First-principles data

With MS-B86bl, we obtain for W3GeSi5 in Fmm2 a density of electronic states g(E) within roughly 0.4 eV on either side of the Fermi level of 0.132 states/eV per atom.
With r2SCAN+D3(BJ), we obtain for a Li dopant on a Mg site (Li(Mg)) (site 1 of 2) in ordered Mg0.375Cd0.375Zn0.25S in P-4 (substituted fraction x = 1/6) a substitution energy E_sub of 2.18 eV.
Calculations on In2Ga4P5As in P3m1 with LDA yield an enthalpy of formation of -0.31 eV per atom.
With r2SCAN, we obtain for a (1 1 0)-oriented surface of fergusonite GdTaO4 in C2/c (thickness t = 4.8 Å) a surface formation energy of 1.19 J/m².
With MACE-MPA-0 (machine-learned potential), we obtain for La3ZnIn2 in P-3m1 a C44 of 16.39 GPa, a ν_H of 0.327, a longitudinal acoustic velocity (polycrystalline average) of 3.278 km s⁻¹, a polycrystalline transverse sound velocity of 1.662 km s⁻¹ and an elastic Debye temperature θ_D of 179.2 K.
With r2SCAN, we obtain for a Mo dopant on a Cr site (Mo(Cr)) in LaCr2Si2C in P4/mmm (substituted fraction x = 1/8) a density of electronic states g(E) within roughly 0.4 eV on either side of the Fermi level of 0.520 states/eV per atom, a DOS spin polarization near E_F of -3.61 %, a net μ_spin per cell of 9.16 μB and a highest spin magnetic moment among all atomic sites of 1.627 μB.
Calculations on SrPt2In3 in Cmcm with r2SCAN yield a length of lattice vector a of 10.36 Å, a lattice constant b of 9.008 Å, a unit cell dimension c of 5.811 Å, a volumetric mass density of 10.07 g/cm3, a nearest-neighbor distance averaged over all atoms of 2.839 Å and a shortest interatomic distance d_min of 2.719 Å.
With TM, we obtain for a sheet of NiPSe3 in R-3 (layer number N = 1) (remark: not the ground state) an ionisation energy of 4.99 eV.
With r2SCAN+rVV10+SOC, we obtain for HfMoSn3Se10 in Cm (remark: doubtful: it includes the strain energy of another functional's geometry) an enthalpy of formation of -0.62 eV per atom.
Calculations on Ag substituting for Ti in TiCoSi in P-62m (1 in 9) with r2SCAN yield a substitution energy E_sub of 2.87 eV.
Calculations on a neutral Ir-on-Al antisite (next to 3 Ir) in IrAg2CuAl4 in P3m1 (32-atom cell) with HSE06 yield a density of electronic states g(E) within roughly 0.4 eV on either side of the Fermi level of 0.241 states/eV per atom.
Calculations on a (1 1 0)-oriented surface of Ta2Nb2Ru in I4/mmm (thickness t = 6.8 Å) with PBEsol yield a work function φ of 4.56 eV.